Computed values

According to HSE06 + Boltzmann transport with a constant mean free path, A15 GaNb3 (No. 223) (r²SCAN geometry) (remark: the same calculation in r2SCAN missed its lab check; the lattice has imaginary phonons at 295 K in one or more functionals; the mean Hall coefficient's sign depends on the scattering that is assumed) has an ordinary Hall coefficient R0 in the weak-field limit at 295 K (negative for electron-like carriers) of -0.710 ×10⁻¹⁰ m³/C. According to PBEsol, tin-alloyed rutile TiO2 containing 1 Sn in place of Ti per 8 formula units ((001) film at +2% biaxial strain, space group P1, the ideal rutile cell's axes a ≤ b, single domain at 0 K and fixed strain) (remark: the same calculation in r2SCAN+rVV10 missed its lab check; functionals disagree on whether it's polar; the cell is polar, so this may be a frozen ferroelectric's response; undoped rutile TiO2 comes out much too soft) has a minimum principal static relative permittivity of 112, an intermediate principal component of the diagonalized static dielectric tensor of 136 and a largest principal zero-frequency dielectric constant of 219.